Simulation summary

| Compound | Space group | Theory | Result | measured |
|---|---|---|---|---|
| niobium(IV) telluride | Fd-3m, cubic | r2SCAN+rVV10 | calculated density 7.10 g/cm^3; E_compound − E_competing phases 117 meV atom⁻¹; cohesion energy 4.36 eV/atom; total DOS at the Fermi energy 0.67 per eV per atom | NbTe2 (hexagonal): density = 7.6 g/cm³ (298 K) |
| Mg6CuPb2 | P-62m | r2SCAN | calculated density 5.23 g/cm^3; cohesion energy 2.30 eV/atom; total DOS at the Fermi energy 0.294 per eV per atom | - |
| potassium tetrafluoroargentate | I4/mcm, tetragonal | r2SCAN | calculated density 3.75 g/cm^3; E_compound − E_competing phases -75 meV atom⁻¹; cohesion energy 3.13 eV/atom | density = 3.81 g/cm³ (KBrF4 type, powder, X-ray density) |
| CsAu4 | P-6m2 | r2SCAN | calculated density 11.95 g/cm^3; E_compound − E_competing phases 104 meV atom⁻¹; total DOS at the Fermi energy 0.23 per eV per atom | - |
| HfPtS2Se2 | R-3m, rhombohedral | r2SCAN+D4 | calculated density 7.14 g/cm^3 | - |
| RbTlO2 | R-3m | r2SCAN+rVV10 | calculated density 8.05 g/cm^3; E_compound − E_competing phases -82 meV atom⁻¹; cohesion energy 3.39 eV/atom | - |
| Au5InLa | I-4m2, tetragonal | r2SCAN | calculated density 14.29 g/cm^3; E_compound − E_competing phases -34 meV atom⁻¹; cohesion energy 3.92 eV/atom; total DOS at the Fermi energy 0.44 per eV per atom | - |
| ZnSi2As2 | I41/amd | r2SCAN | calculated density 4.24 g/cm^3; E_compound − E_competing phases 48 meV atom⁻¹; cohesion energy 3.49 eV/atom; total DOS at the Fermi energy 0.01 per eV per atom | - |
| B2LaNiRh2 | Cmmm, orthorhombic | r2SCAN | calculated density 9.10 g/cm^3; cohesion energy 5.92 eV/atom; total DOS at the Fermi energy 0.318 per eV per atom | - |
| Bi2Li3Pt2 | P-4m2, tetragonal | r2SCAN+rVV10 | calculated density 10.58 g/cm^3; E_compound − E_competing phases 8 meV atom⁻¹; cohesion energy 3.68 eV/atom; total DOS at the Fermi energy 0.37 per eV per atom | - |
| H2O | I41md | r2SCAN+rVV10 | calculated density 1.01 g/cm^3; E_compound − E_competing phases -343 meV atom⁻¹; cohesion energy 3.57 eV/atom | H2O (ice, P63/mmc): density = 900 kg/m³ (273 K), cohesive energy = 977.22 kJ/mol (270 K, enthalpy of atomisation from thermochemical data) |
| BiCu2Te4Tl3 | C2/m, monoclinic | r2SCAN+rVV10 | calculated density 8.19 g/cm^3; cohesion energy 3.01 eV/atom | - |